| Formula | Symmetry | Case | Method | Remark | Result |
|---|---|---|---|---|---|
| hexagonal gallium nitride | - | Cd substitutional on Ga next to a Si substitutional on Ga, charge +1, spin 1/2, about C1 symmetry, nucleus: Ga with 4 N at 1.93 to 1.95 Å, 1.95 Å from the atom with the most spin, the higher in isotropic coupling's size of 2 such | hybrid DFT (HSE06) | the isotropic part lacks core polarization | ⁶⁹Ga principal hyperfine coupling constant (smallest in magnitude) -83.7 MHz; intermediate-magnitude principal value of the ⁶⁹Ga hyperfine tensor -87.0 MHz; gallium-69 hyperfine parameter along the principal axis of strongest coupling -87.8 MHz |
| gas-phase dissociation PdF(acac)⁻ → Pd(acac) + F⁻ | - | acac: acetylacetonato | ωB97M-V//ωB97X-D3(BJ) | not checked against measurements | energy of dissociation at 0 K 2.40 eV |
| HfSiO4 (hafnium silicate) | I41/amd, #141 | oxygen divacancy, charge +2, atom: Si with 2 O at 1.61 Å, 1.6 Å from the defect | DFT (r2SCAN) | the vacancy's electrons may be shared out unevenly | ground-state q_Bader(Si) 1.63 e; change in Si Bader charge relative to the perfect crystal -1.56 e |
| reaction HfCp2Cl2* → HfCp2Cl* + Cl* on Hf/N-terminated HfN(100) | - | - | rev-vdW-DF2 | this method puts whole depositions too far uphill | ΔE_r (each adsorbed species calculated separately) -1.07 eV |
| the reaction SiH3OCH(CH3)2* → SiH2OCH(CH3)2* + H* on Si/Ti-terminated Ti5Si3(0001) | - | - | r2SCAN+rVV10//rev-vdW-DF2 | the same calculation in rev-vdW-DF2 missed its lab check; the saddle has no imaginary mode on a rigid slab; run without spin, with rev-vdW-DF2's change with spin added; the program warned about an electronic state; the barrier may be too low, as DFT didn't follow the whole path; it probably has a faster way to split; the saddle is mainly another motion than the bond's breaking | TS energy vs. gas-phase reactant -2.79 eV |
| the reaction COOH* → CO2* + H* on Ru(10-15) precovered with 8.9 CO per nm² | - | 1.35 nm² cell | harmonic transition-state theory on rev-vdW-DF2 | this method missed its lab check on clean surfaces' barriers; the layer rearranges into a higher form than its reference, and a lower one may exist; the search may have missed a lower arrangement of the layer | log10 of the rate constant of the forward reaction in s⁻¹ at 200 °C 5.0; log10 of the rate constant of the forward reaction in s⁻¹ at 300 °C 6.3; log10 of the rate constant of the forward reaction in s⁻¹ at 400 °C 7.3; common logarithm of the rate constant of the back reaction in s⁻¹ per site, at 300 °C and unit coverages 4.1 |
| aqueous cleavage of the Si-H bond of SiH-H on an edge of a ten-atom cage cut from silicon and capped with H, as on a (100) face (a cluster model of silicon) by acid hydrolysis with H3O⁺ | - | reactants plus 3 explicit H2O, etchant conc. 1 M, direct non-adduct route | ωB97M-V/SMD//B3LYP-D4 | this method missed its lab check; probably too high, as the hydronium must stay beside the bond | effective activation Gibbs energy at 25 °C (maximum rise above the lowest preceding minimum, reactants included) 135.0 kJ/mol; log10(k_Eyring/s⁻¹) per bond at 25 °C with 1 mol/L etchant -10.9; log10 k_Eyring (second order, per bond, k in L mol⁻¹ s⁻¹, dilute limit, 25 °C) -10.9 |
| AlN(10-10) with one NH2 on each surface Al atom and one H on each surface N atom | - | Al atom (in CH6AlN2; bonded to N and C, and to 2 N of the surface) of the adsorbed product of the step N-AlMe2* + N2H4 → N-AlMe(NHNH2)* + CH4 (earlier: AlMe3 monomer binds at N-H and loses Me as CH4), surface coverage 1.08 nm⁻² | PBEsol ΔSCF on r2SCAN+rVV10 geometries | its lab check passed, but had no case like this; the product may have lower forms | Al 2p3/2 chemical shift referenced to the substrate's own Al 2p3/2 line -0.09 eV |
| N2H4(ads) → NH2NH(ads) + H(ads) on Ir(211) at a CH2CHCH2 precoverage of 1.8 nm⁻² | - | surface cell area 1.09 nm² | harmonic transition-state theory on RPBE//rev-vdW-DF2 | any barrier to entering the layer is left out | log₁₀ of the reaction probability per gas-surface collision at 300 °C, without blocking by the layer -3.4 |
| (101)-oriented alpha-cristobalite SiO2 with 4.9 Q3 Si-OH surface sites per nm² | - | loss peak (mostly the O-H stretch of weakly hydrogen-bonded OH bonded to Si) in the infrared difference spectrum (after less before, reacting groups only, field normal to the surface, 20 cm-1 line width) of the step O-SiMe3* + SiH2(NEt2)2 → O-SiH2(NEt2)* + SiMe3(NEt2) (earlier: SiMe3(NMe2) binds at O-H and loses NMe2 as HNMe2), cell area 1.6 nm² | r2SCAN+rVV10 | not checked against measurements; the product may have lower forms | infrared (IR) absorption intensity lost per simulation cell, as for one line of the same height 17 km/mol |
| C (carbon) | Fd-3m, #227 | Mn at a substitutional site, total spin moment of 2 μB in the +1 charge state and 1 μB in the 0 charge state | DFT (r2SCAN) | such energies were too low in their lab check | vertical emission energy for radiative electron capture at charge state +1 3.26 eV; optical ionization energy (vertical) for electron detrapping from charge 0 3.38 eV; vertical emission energy for radiative hole capture at charge state 0 0.98 eV; E_opt (vertical), hole photoionization to the valence band from charge +1 1.09 eV |
| amorphous indium zinc oxide with an atomic In:Zn ratio of 1:3 | - | Zn atom (bonded to 4 O at 1.94 to 2.15 Å), melt-quench model no. 7, without defects | HSE06 on r2SCAN geometries | such values missed their lab check; a learned potential made the glass; the sign means little, as η is near 1 | zinc-67 quadrupolar coupling C_Q -13.9 MHz |
| orthorhombic Pmc2₁ MgZnO2 with Ce at 1.3×10²¹ cm⁻³ on 6.25% of Zn sites | - | long-range-ordered alloy, regularly spaced neutral dopants, constrained to the pristine r2SCAN cell, no SO coupling | LAK on r2SCAN geometries | not checked against measurements | mean energy of the lowest majority-spin Ce f level in the conduction band (above the valence band edge) 3.23 eV; bottom of the lowest majority-spin Ce f level in the conduction band (above the valence band edge) 3.23 eV; top of the lowest majority-spin Ce f level in the conduction band (above the valence band edge) 3.24 eV; filling of the lowest majority-spin Ce f level in the conduction band 100 %; share on Ce of the lowest majority-spin Ce f level in the conduction band 99 % |
| reaction ScCp3* → ScCp2* + (Cp)* on Sc/Si-terminated ScSi(010) (axes c < a < b) | - | - | rev-vdW-DF2 | this method puts whole depositions too far uphill; an adsorbate's ring lies on the surface, and has nearly left its metal | ΔE_r (each adsorbed species calculated separately) -1.10 eV |
| gaseous ZnCl(OMe) | - | name: chloro(methoxo)zinc | G0W0@ωB97X-D3(BJ)//ωB97X-D3(BJ) | not checked against measurements | ionisation energy of occupied level 8, counted from the highest, degenerate levels grouped 18.3 eV; ionisation energy of occupied level 9, counted from the highest, degenerate levels grouped 18.4 eV; ionisation energy of occupied level 10, counted from the highest, degenerate levels grouped 22.2 eV; ionisation energy of occupied level 11, counted from the highest, degenerate levels grouped 24.8 eV; ionisation energy of occupied level 12, counted from the highest, degenerate levels grouped 30.2 eV |
| MgF2(110) slab | - | ligand transfer F* + GeCl4 → Cl* + GeFCl3, which hands Cl to a top Mg atom (originally bonded to 5 F), 1.58 nm² surface cell | r2SCAN+rVV10 | this method missed its lab check on barriers; the products lie above the transition state; the saddle covers only part of the step | activation energy E_a, referenced to the adsorbed state 0.48 eV; E_TS relative to the separated reactants -0.28 eV |